Calculated properties

LaCuAl (P-62m) by r²SCAN+rVV10+SOC => density of states within about 0.2 eV of the Fermi energy 0.527 states/eV per atom
VLiNaKSe₄ (I4̄, tetragonal) by HSE (remark: doubtful: the cell and its end members may not have kept one structure) => enthalpy of mixing ΔH_mix from the I4̄2m end members KNa₂VSe₄ and KLi₂VSe₄ -6.493 meV atom⁻¹
ordered Cd₀.₅Hg₀.₅S₀.₅Te₀.₅ (Pmm2, orthorhombic) by SOGGA => volume per atom 29 Å3/atom
ordered BeZn₁.₅Cd₀.₅Te₃ (P1, triclinic) by GGA-PBEsol => density 5.669 g/cc, mean nearest-neighbour distance 2.510 angstrom, a 7.279 angstrom, lattice constant b 7.298 angstrom, unit-cell edge length c 7.335 angstrom, average distance from Cd to its 4 nearest neighbors 2.773 angstrom